Computed values

Within harmonic transition-state theory on optB88-vdW//rev-vdW-DF2, the reaction chd* → cyclo[CH2CHCHCHCHCH]* + H* on Ru(0001) precovered with 2.5 acac per nm² (1.59 nm² cell, acac: acetylacetonate, chd: 1,3-cyclohexadiene) (remark: the same calculation in rev-vdW-DF2 missed its lab check on clean surfaces' barriers; any barrier to entering the layer is left out; may be too fast, as any rise to the separated fragments isn't counted) is found to have a log10 of the reaction probability per collision from the gas (300 °C, if the layer doesn't block it) of 0.0.